formula & symmetry & method & calculated minimum direct band gap [eV] \\
\hline
C$_{4}$H$_{8}$N$_{2}$O$_{2}$Se & P$\bar{1}$ & r2SCAN+D3(BJ) & 2.693 \\